Simulation summary

We ran r²SCAN on Ag<sub>2</sub>HgSnTeSe<sub>3</sub> [P1] and found that its mean atomic volume is 29.6 Å^3/atom.

We ran r²SCAN on a neutral Tb vacancy in Tb2MgPt2 [P4/mbm] (Tb-rich) and found that its formation energy is 3.41 eV.

When TiSnO<sub>4</sub> [Cmmm] is calculated with a calculation of effective masses (r2SCAN on HSE06's structure, without spin-orbit coupling), the ⟨m<sub>h</sub>*⟩ is 1.72 m0, the lowest hole effective mass in any crystal direction is 1.54 m0, the hole effective mass in the heaviest direction is 2.13 m0, the density of states effective mass of holes m<sub>dh</sub> is 1.69 m0, the splitting between the top two valence bands at the VBM is 0.70 eV and the minimum VB1–VB2 splitting over states near the VBM is 0.54 eV.

We ran r2SCANh on Ga<sub>17</sub>SbO<sub>18</sub>(AsO<sub>4</sub>)<sub>6</sub> [P1] and found that its calculated band gap with SOC is 2.51 eV, its theoretical density is 5.25 g/cm3 and its energy above the convex hull of competing phases is 48 meV/atom.